| crystal | system | method | remark | segregation energy from substitutional solution in the WSi2 bulk (negative when the solute is bound) [eV] |
|---|---|---|---|---|
| Al replacing Si at the (112)[1-10] STGB in C11b WSi2 | X_Si substitutional at the GB, distance to GB plane 2.8 Å, one X atom per 0.82 nm² | r2SCAN | not checked against measurements | -0.09 |